Simulation summary

Formula, Symmetry, Method, Result
La2PtCu, Amm2, r2SCAN meta-GGA, ⟨V_Bader⟩(La) 24.0 Å³; ⟨V_Bader⟩(Pt) 30.2 Å³; ⟨V_Bader⟩(Cu) 23.0 Å³
La2RuRh3Sb4, P-4m2, r2SCAN meta-GGA, ⟨V_Bader⟩(La) 22.3 Å³; ⟨V_Bader⟩(Ru) 20.9 Å³; ⟨V_Bader⟩(Rh) 21.0 Å³; ⟨V_Bader⟩(Sb) 22.1 Å³
Ag3Zn4Al4, P-1, r2SCAN meta-GGA, ⟨V_Bader⟩(Ag) 19.9 Å³; ⟨V_Bader⟩(Zn) 15.5 Å³; ⟨V_Bader⟩(Al) 12.9 Å³
KYI4, C2/m, r2SCAN+rVV10, ⟨V_Bader⟩(K) 23.0 Å³; ⟨V_Bader⟩(Y) 16.1 Å³; ⟨V_Bader⟩(I) 53.5 Å³